DFT results

Q: What does r²SCAN+rVV10 give for Pmmn Cu3Sn(100) on P-3m1 PtSe2(0001)?
A: The work of interfacial separation is 0.757 J m-2, the shortest film–substrate distance is 2.44 Å and the contact potential difference Φ(Cu₃Sn) − Φ(PtSe₂) is -0.236 eV.

Task: estimate the r²SCAN+rVV10 result for a rhombohedral KLaO₂(10-14)/brownmillerite Ca₂Al₂O₅(110) junction.
Answer: work of interfacial separation 1.28 J m-2, shortest film–substrate distance 1.76 Å and dipole-induced potential shift at the interface -0.160 eV

Q: What does r²SCAN+rVV10 give for NiAl(110) bonded to TaN(11−20) (ε-TaN type)?
A: The work of separation (WoS) is 1.98 J m-2, the work of adhesion (lesser of the work of separation and twice the metal surface energy) is 1.98 J m-2, the equilibrium wetting angle θ_eq is 90.4 ° and the separation between the metal and substrate slabs is 1.74 Å.

Task: estimate the r²SCAN+rVV10 result for a body-centered cubic V(110)/cubic NbRuSb(110) junction (remark: this method failed a lab check: work of separation).
Answer: work of interfacial separation 4.58 J m-2

Q: What does r²SCAN+rVV10 give for an orthorhombic Rb₂PtS₂(011)/orthorhombic Cu₃AsS₄(010) junction?
A: The work of interfacial separation is 0.425 J m-2, the shortest film–substrate distance is 3.24 Å and the dipole-induced potential shift at the interface is -2.06 eV.

Task: estimate the r²SCAN+rVV10 result for a rhombohedral CuAlO₂(01-12)/trigonal La₂O₃(0001) junction.
Answer: work of interfacial separation 1.13 J m-2, shortest film–substrate distance 1.80 Å and dipole-induced potential shift at the interface 0.855 eV

Task: estimate the r²SCAN+rVV10 result for a cubic Fe₃O₄(100)/hexagonal MoN(10-10) junction.
Answer: work of interfacial separation 2.01 J m-2, shortest film–substrate distance 1.85 Å and contact potential difference Φ(Fe₃O₄) − Φ(MoN) -1.07 eV

Task: estimate the r²SCAN+rVV10 result for a body-centered cubic V(110)/bcc Cr(110) junction, lattice match 2.
Answer: work of interfacial separation 6.03 J m-2 and shortest film–substrate distance 2.58 Å